{"formula": "In3Te(1 1 0)", "sg": "P4/mmm, no. 123", "case": "11.1 Å thick", "xc": "DFT-r2SCAN", "specific surface energy [J m-2]": 0.3}
{"formula": "AuInSb(11-20)", "sg": "P3m1, no. 156", "case": "10.1 Å thick", "xc": "HSEsol", "calculated electronic band gap [eV]": 0.0}
{"formula": "RbLiGeF6(11-20)", "sg": "P312, no. 149", "case": "5.2 Å thick", "xc": "DFT-PBEsol", "electron affinity [eV]": 2.8}
{"formula": "HfSeTe", "sg": "C2/m", "case": "sheet, 2 layers", "xc": "HSE06+D3(BJ)", "calculated smallest direct gap [eV]": 0.663}
{"formula": "Ni2AuCu(1 0 0)", "sg": "I-4m2, no. 119", "case": "5.5 Å thick", "xc": "DFT-HSE06", "calculated electronic band gap [eV]": 0.0}
{"formula": "Pb2CdO2Cl2", "sg": "C2/m, no. 12", "xc": "DFT-HSE06", "calculated smallest direct gap [eV]": 3.494}
{"formula": "PtNb2S6", "case": "V_S^0 center (site 1 of 3) in a sheet, 27 atoms/cell", "xc": "DFT-r2SCAN", "geometric thickness (center to center of the outermost atoms) [Å]": 3.664, "average nearest-neighbor outward relaxation at the defect site [Å]": 0.058, "maximum atomic displacement in the host lattice [Å]": 0.114}
{"formula": "Ru3ZnSi2", "sg": "P4/mmm, no. 123", "xc": "vdW-DF-C09", "DOS within ~0.2 eV of EF [states/eV per atom]": 0.639}
{"formula": "Ge4Sn", "sg": "C2/m", "xc": "LAK", "calculated electronic band gap [eV]": 0.2}
{"formula": "Ni6ZnAl8", "sg": "R-3", "xc": "r2SCAN+rVV10", "DOS within ~0.4 eV of EF [states/eV per atom]": 0.300}
{"formula": "Sc2Ni3Zn", "sg": "P63/mmc", "case": "(10-10) surface, 12.9 Å film", "xc": "DFT-r2SCAN", "specific surface energy [J m-2]": 1.9}
{"formula": "CrRh2Sn", "sg": "I4/mmm, no. 139", "case": "Bi_Sn center, 1/8 substitution", "xc": "LDA+SOC", "DOS within ~0.4 eV of EF [states/eV per atom]": 0.618, "net spin magnetic moment per cell [μ_B]": 0.162, "largest local spin magnetic moment μ_spin [μ_B]": 2.604, "largest orbital moment magnitude on any atom [μ_B]": 0.004}